Simulation summary

compound, space group, functional, remark, "energy of mixing ΔE_mix (reference states: Ti3NbPd2 and Ti3NbPt2, both in space group P4/mmm) [meV per atom]"
tetragonal Ti6Nb2PdPt3, I4mm, DFT (r2SCAN), doubtful: the cell and its end members may not have kept one structure, -8.549